Compound  Space group  System  Method  Remark  Result
IrSi (iridium silicide)  Pnma  randomly placed Ir atoms on Si sites, 3.0 per 100 lattice sites, or 6% of the Si sites  PBEsol  a cell changed shape, which a film might not allow  shortest distance from Si to the nearest Si 2.61 Å; shortest distance from Si to the nearest Ir 2.33 Å; shortest distance from Ir to the nearest Ir 2.46 Å
Mo3Si (molybdenum silicide)  Pm-3n  randomly placed Si vacancies, 12.0 per 100 lattice sites, or 48% of the Si sites  PBEsol  -  shortest distance from Si to the nearest Si 4.05 Å; shortest distance from Si to the nearest Mo 2.64 Å; shortest distance from Mo to the nearest Mo 2.31 Å
PdSi (palladium silicide)  Pnma  randomly placed Pd atoms on Si sites, 6.2 per 100 lattice sites, or 12% of the Si sites  PBEsol  a cell changed shape, which a film might not allow  shortest distance from Si to the nearest Si 2.54 Å; shortest distance from Si to the nearest Pd 2.27 Å; shortest distance from Pd to the nearest Pd 2.53 Å
Ni2Si (nickel silicide)  Pnma  randomly placed Ni vacancies, 6.2 per 100 lattice sites, or 9% of the Ni sites  PBEsol  -  shortest distance from Si to the nearest Si 2.76 Å; shortest distance from Si to the nearest Ni 2.21 Å; shortest distance from Ni to the nearest Ni 2.42 Å
HfSi  Pnma  randomly placed Hf atoms on Si sites, 6.2 per 100 lattice sites, or 12% of the Si sites  PBEsol  -  shortest distance from Si to the nearest Si 2.36 Å; shortest distance from Si to the nearest Hf 2.50 Å; shortest distance from Hf to the nearest Hf 2.62 Å
Cr3Si (chromium silicide)  Pm-3n  randomly placed Si atoms on Cr sites, 6.2 per 100 lattice sites, or 8% of the Cr sites  PBEsol  -  shortest distance from Si to the nearest Si 2.29 Å; shortest distance from Si to the nearest Cr 2.22 Å; shortest distance from Cr to the nearest Cr 2.18 Å
Pd2Si (palladium silicide)  P-62m  randomly placed Pd atoms on Si sites, 12.2 per 100 lattice sites, or 37% of the Si sites  PBEsol  the lattice partly rebuilt itself on relaxing; a cell changed shape, which a film might not allow  shortest distance from Si to the nearest Si 2.76 Å; shortest distance from Si to the nearest Pd 2.28 Å; shortest distance from Pd to the nearest Pd 2.53 Å